PET-OMAD-S (machine-learned potential) predicts that CuAu-ordered In0.5Ga0.5Sb has a volume per atom of 31.5 Å^3/atom.